At the SCAN level, the neutral Li self-interstitial in Al1 Li1 S2 in P3m1, #156 (36-atom cell, chemical potentials of the pure elements) (remark: doubtful: it includes the strain energy of another functional's geometry) shows an energy of formation of 0.0 eV.

According to PBEsol, a neutral As monovacancy (site 3 of 3) in Al2 As1 Sb1 in P3m1, #156 (48-atom cell, chemical potentials of the pure elements) (remark: doubtful) has an energy of formation of 3.3 eV.

At the SevenNet-l3i5 (machine-learned potential) level, a neutral vacancy in diamond (C) (54-atom cell, chemical potentials of the pure elements) shows an energy of formation of 5.5 eV. As measured, C (graphite, P63/mmc) has a vacancy formation energy of 7 eV (for C).

At the r²SCAN level, a neutral Hf monovacancy (site 1 of 2) in C4 Hf3 Ti1 in C2/m, #12 (32-atom cell, chemical potentials of the pure elements) (remark: doubtful: it includes the strain energy of another functional's geometry) shows an energy of formation of 9.6 eV.

At the PBE level, a neutral Al monovacancy (next to 3 Ag and 9 Al) in Ag1 Al3 in C2/m, #12 (36-atom supercell, Ag-rich conditions) (remark: doubtful) shows an energy of formation of 0.5 eV.

At the r²SCAN level, a neutral As antisite on the Ga site in Al1 As3 Ga2 in Imm2, #44 (30-atom cell, chemical potentials of the pure elements) (remark: doubtful: it includes the strain energy of another functional's geometry) shows an energy of formation of 2.4 eV.

At the LDA level, a neutral N vacancy in w-BN in P63mc (48-atom cell, N-rich) (remark: doubtful: it includes the strain energy of another functional's geometry) shows an energy of formation of 9.3 eV.

At the MACE-MPA-0+D3(BJ) (machine-learned potential) level, a neutral Se monovacancy (site 2 of 3) in Al2 Se3 in Cc, #9 (30-atom supercell, Al-rich conditions) shows an energy of formation of 2.2 eV.